r2SCAN+rVV10 run on short-circuited Al(001)/BaTiO3(001)/Al(001) capacitor with a tetragonal P4mm film, 16 cation planes thick, ending in TiO2 below and BaO above, fcc Al strained to fit the film, started as one domain, polarized toward the top interface, polarity named as it started, at the interface that the polarization points toward (remark: not checked against measurements; the film split into two opposed domains, so its polarization and field are only means; an electrode reconstructed) finished: areal density of contacts from the film's O to the electrode's Al = 6.4 per nm², shortest length of contacts from the film's O to the electrode's Al = 1.78 Å, mean length of contacts from the film's O to the electrode's Al = 1.78 Å, areal density of contacts from the film's Ba to the electrode's Al = 31.8 per nm², shortest length of contacts from the film's Ba to the electrode's Al = 3.32 Å, mean length of contacts from the film's Ba to the electrode's Al = 3.57 Å
r2SCAN+rVV10 run on short-circuited metal-ferroelectric-metal capacitor with (001)-oriented Pca21 Hf0.5Zr0.5O2 and RuAl(110) electrodes, 8 cation planes thick, ordered alloy, CsCl-type RuAl strained to fit the film, abrupt single-domain model, polarization counted from cubic fluorite, with 1/2 H added for each outermost cation at its top interface, polarized toward the top interface, at the interface that the polarization points away from (remark: not checked against measurements) finished: areal density of contacts from the film's O to the electrode's Al = 7.6 per nm², shortest length of contacts from the film's O to the electrode's Al = 1.82 Å, mean length of contacts from the film's O to the electrode's Al = 1.86 Å, areal density of contacts from the film's O to the electrode's Ru = 11.4 per nm², shortest length of contacts from the film's O to the electrode's Ru = 2.14 Å, mean length of contacts from the film's O to the electrode's Ru = 2.22 Å